Computed values

Formula, Case, Functional, Remark, E_min for He ions to deliver the threshold recoil [eV], E_min for Ne ions to deliver the threshold recoil [eV], E_min for Ar ions to deliver the threshold recoil [eV], E_min for Kr ions to deliver the threshold recoil [eV], E_min for Xe ions to deliver the threshold recoil [eV], Threshold incident electron energy Eth for knock-on ejection [keV]
surface formed when 4.7 F atoms per nm² are added to clean Ge(100) with p(2×2) dimer buckling, "recoil ejection of F from the surface, outermost F atom with 1 F-Ge bond to the surface, recoil along the outward surface normal, 1.28 nm² cell, 0 K", r2SCAN molecular dynamics, "this method missed its lab check on differences between elements' cohesive energies; from the kinematics of one elastic head-on hit from behind, so not a sputtering threshold", 8.87, 5.10, 5.83, 8.46, 11.5, 42.4